Computed values

Na3TaS4 in R3c
functional: DFT-PBE
incompressibility: 13 GPa

PaOF3 in Cm
functional: r²SCAN+rVV10
atomic volume: 13.1 Å^3/atom